Within rev-vdW-DF2, SnHfO3 (R-3) is found to have a mean electron mass of 0.98 m_e.